Computed values

When the etch step *Ga + *OH + HF(g) + H2O(g) → *Ga-F + H2O(g) + H2O(g) (HF turning OH into H2O, with H2O as the proton's relay) on (0001) surface of GaN with three quarters of the topmost gallium atoms capped by OH and the remainder by H₂O (cell area 1.05 nm²) is calculated with ωB97M-V//r²SCAN+rVV10 (remark: not checked against measurements; a barrierless path may exist; a lower path may exist; other bonds change too; the polar slab has an unscreened field; the surface is metastable, as it has a lower form), the energy barrier from the adsorbed state is 0.57 eV and the effective activation energy E_a,eff (largest uphill climb from any state to a later one, desorption included) is 1.00 eV. We ran rev-vdW-DF2//r²SCAN+rVV10 on the reaction OH* + aniline → NHPh* + H2O (surface group's replacement) on amorphous SiO₂ with 4.1 OH/nm² (surface supercell of 1.45 nm²) (remark: not checked against measurements; a higher saddle may lie on the way; one patch of a glass that a learned potential made) and found that its energy barrier measured from the adsorbed state is 1.54 eV, its transition-state energy relative to the separated reactants is 0.51 eV, its barrier for the back reaction of the adsorbed products is 0.62 eV and its maximum uphill energy along the full pathway through desorption, from any state to any later one is 1.54 eV. When the etch step H(g) → H (on the site's own Si), with the surface's Si-Si (the named bond) parted, which frees SiH2(OH)2 (the first reaction of H• near the Si-Si back bond of (*Si)SiH(OH)2) on Si(111), with one H on each top Si atom (1.15 nm² cell) is calculated with RPBE//r²SCAN+rVV10 (remark: r2SCAN+rVV10 missed its lab check on barriers; another bond may react more easily; semilocal DFT tends to lower or remove radicals' barriers), the energy barrier from the adsorbed state is 0.10 eV, the transition-state energy relative to the separated reactants is 0.19 eV and the overall barrier (largest rise from any state to a later one) is 0.19 eV. When the reaction Mo(NMe2)4 → C8H23MoN4* + H* (by C-H scission; Mo(NMe2)4 = tetrakis(dimethylamido)molybdenum) on bare Ru(0001) (1.01 nm² cell) is calculated with optB88-vdW//r²SCAN+rVV10 (remark: r2SCAN+rVV10 missed its lab check on barriers; crowded by its periodic images), the reaction barrier from the adsorbed state is 0.38 eV and the transition-state energy relative to the separated reactants is -3.26 eV. We ran RPBE//r²SCAN+rVV10 on the reaction Si-H* + Zr(NMe2)4 → Si-Zr(NMe2)3* + HNMe2 (ligand exchange on a hydrogen-ended surface) on H-terminated Si₀.₅Ge₀.₅(100)-(2×1) with one H per dimer atom (surface supercell of 1.22 nm²) (remark: not checked against measurements; a lower path may exist; one random arrangement of the alloy) and found that its energy barrier measured from the adsorbed state is 0.50 eV, its transition-state energy relative to the separated reactants is 1.04 eV, its barrier for the back reaction of the adsorbed products is -0.04 eV and its maximum uphill energy along the full pathway through desorption, from any state to any later one is 1.08 eV. When the reaction O-H* + Ge2H6 → O-GeH2(GeH3)* + H2 on amorphous Si2N2O with 1.7 NH2, 3.4 OH and 3.4 NH per nm² (1.18 nm² cell) is calculated with r²SCAN+rVV10 (remark: this method missed its lab check on barriers; its edge-sharing tetrahedra may be unusually reactive; one patch of a glass that a learned potential made; the slab has a lower form), the reaction barrier from the adsorbed state is 1.73 eV and the transition-state energy relative to the separated reactants is 1.25 eV. When the reaction SiH2Cl2 → SiH2Cl* + Cl* on bare Ge(100) in the p(2×2) buckled-dimer reconstruction (supercell area of 1.28 nm²) is calculated with rev-vdW-DF2//r²SCAN+rVV10 (remark: r2SCAN+rVV10 missed its lab check on barriers; a lower path may exist), the reaction barrier from the adsorbed state is 0.32 eV and the transition-state energy relative to the separated reactants is -0.09 eV. When the reaction PH3(g) → PH2* + H* (dissociative adsorption; PH2 goes to the Ga atom and H to the P atom) at two bonded surface atoms (bare Ga and bare P) on In₀.₅Ga₀.₅P(110) surface without adsorbates (surface supercell of 1.36 nm²) is calculated with RPBE//r²SCAN+rVV10 (remark: r2SCAN+rVV10 missed its lab check on barriers; one random arrangement of the alloy), the energy barrier measured from the adsorbed state is 1.13 eV, the transition-state energy relative to the separated reactants is 0.94 eV and the activation energy of the reverse reaction is 1.15 eV. When the reaction C2F3O2* + H* → CF3COOH at a full inhibitor layer of CF3COOH (bound by CF3COOH + OH* → C2O2F3* + H2O; 3.6 per nm²) on amorphous Al2O3 with 7.2 OH per nm² (1.11 nm² cell) is calculated with r²SCAN+rVV10 (remark: this method missed its lab check on layers' densities and losses; one patch of a glass that a learned potential made; the slab has a lower form), the energy barrier is 0.89 eV, the ΔE_rxn (adsorbed products) is 0.78 eV, the ΔE_r (gaseous product desorbed) is 1.71 eV and the desorption energy of the gaseous by-product is 0.93 eV. When the reaction SiH2Cl2(g) → SiHCl2* + H* (dissociative adsorption) at the two atoms of one dimer (bare Si and bare Si) on clean Si0.75Ge0.25(001)-2×1 (2.41 nm² cell) is calculated with r²SCAN+rVV10 (remark: this method missed its lab check on barriers; one random arrangement of the alloy), the energy barrier measured from the adsorbed state is 0.20 eV, the transition-state energy relative to the separated reactants is -0.24 eV, the activation energy of the reverse reaction is 2.11 eV and the overall energy barrier (largest rise from any state to a later one) is 0.20 eV. When the reaction NH2* + AcOH → OAc* + NH3 (AcOH = acetic acid) on amorphous Si3N4 with 4.3 NH2 and 4.3 NH per nm² (1.16 nm² cell) is calculated with r²SCAN+rVV10 (remark: this method missed its lab check on barriers; an unconfirmed saddle; its edge-sharing tetrahedra may be unusually reactive; one patch of a glass that a learned potential made; the slab has a lower form), the reaction barrier from the adsorbed state is 0.77 eV and the transition-state energy relative to the separated reactants is -0.25 eV. We ran RPBE//r²SCAN+rVV10 on the etch step *NbF + *F → NbF2(g) (the Nb is an adatom, and takes F from the terrace) on Nb(110) with 0.8 F per nm² on its terrace (1.23 nm² cell) (remark: not checked against measurements; a higher saddle may lie on the way) and found that its reaction barrier is 0.37 eV and its E_TS − E_products(ads) is 0.87 eV.